Simulation summary

r2SCAN run on SrMgAg5 (I-4m2), +1.5% uniaxial strain along [001], other dimensions held finished: lowest q = 0 optical phonon frequency ν_opt (minus sign if imaginary) = 63.13 cm⁻¹
r2SCAN run on Ga4NAs3 (Cm) finished: nearest-neighbor distance averaged over Ga atoms = 2.127 Å
PET-OMat-S (machine-learned potential) run on intermetallic Ni2AgSn2 (P3m1) finished: bulk elastic modulus = 107 GPa
r2SCAN run on ordered Zn0.5Cd0.5I2 (P2221), on the lattice of ZnCdAt4 finished: lowest q = 0 optical phonon frequency ν_opt (minus sign if imaginary) = 19.60 cm⁻¹, mean high-frequency relative permittivity = 3.686, directionally averaged long-wavelength refractive index = 1.920
AM05 run on hcp Al (P63/mmc) finished: ρλ perpendicular to the c-axis = 4.964 10⁻¹⁶ Ω m², ρλ along the c-axis = 4.394 10⁻¹⁶ Ω m²
PBEsol run on In4Al2PSb5 (P3m1), on the lattice of Ga4Al2PSb5 (remark: without LO-TO splitting) finished: highest Γ-point phonon frequency = 357 cm⁻¹
optB88-vdW run on Ni6AlSi (P4/mmm) finished: enthalpy of formation = -0.4 eV atom⁻¹
HSE06 run on titanium hafnium aluminum carbide (Ti3HfAl2C2) (P3m1) finished: D(E) averaged from about 0.2 eV below to about 0.2 eV above E_F = 0.238 states/eV per atom, G_VRH = 124.0 GPa, E_VRH = 291.2 GPa, elastic constant C11 = 328.1 GPa, elastic constant C12 = 68.38 GPa, elastic constant C13 = 64.76 GPa
PET-OMat-S (machine-learned potential) run on Cd4MgZnSe5Te (Cm), -3% biaxial strain in the (001) plane, other dimensions held finished: lowest q = 0 optical phonon frequency ν_opt (minus sign if imaginary) = 28.27 cm⁻¹
PBEsol run on potassium lanthanum yttrium oxide (K2LaYO4) (P2/m), +3.38% shear strain between [010] and [001] finished: computed smallest direct gap = 3.511 eV
HSE06+BSE run on GaSbO3 (R3m), at 1.5 GPa finished: real part of the complex refractive index at 589 nm with excitonic effects = 2.305
optB88-vdW run on PNO2H6 (C2/m) finished: lowest q = 0 optical phonon frequency ν_opt (minus sign if imaginary) = -726.0 cm⁻¹
N12 run on palladium tin antimonide (PdSnSb) (F-43m) (remark: without LO-TO splitting) finished: highest Γ-point phonon frequency = 131 cm⁻¹
HISS run on intermetallic SrPd2Pt2Ag (Imm2) finished: polycrystalline longitudinal sound velocity = 3.860 km/s, S-wave velocity of the polycrystalline material = 1.887 km/s, Debye temperature from elastic wave velocities = 238.6 K
r2SCAN run on magnesium lanthanum copper germanide (MgLaCu2Ge2) (P-3m1) finished: bulk resistivity at room temperature = 23 μΩ·cm
PBEsol run on CsKTe (R-3m) finished: elastic constant C33 = 20.35 GPa, elastic constant C44 = 5.80 GPa, ν_VRH = 0.307, polycrystalline longitudinal sound velocity = 2.411 km/s, S-wave velocity of the polycrystalline material = 1.273 km/s, Debye temperature from elastic wave velocities = 114.8 K